WC predicts that ordered Hf$_{0.5}$Zr$_{0.5}$O$_{2}$ [I4$_{1}$/a, tetragonal] has an energy of mixing from HfO2 and ZrO2 in the P42/nmc structure of 0.111 meV/atom.

WC gives ordered Hf$_{0.25}$Zr$_{0.75}$O$_{2}$ [I$\bar{4}$2m, tetragonal] an energy of mixing from HfO2 and ZrO2 in the P42/nmc structure of 0.166 meV/atom.